Formula  System  Method  Remark  E_seg,min (from a substitutional site in bulk NiSi, negative if bound) [eV]
Mo substituting for Si at the (110) twin boundary in MnP-type NiSi  one solute atom per 0.68 nm²  PBEsol  not checked against measurements  -1.30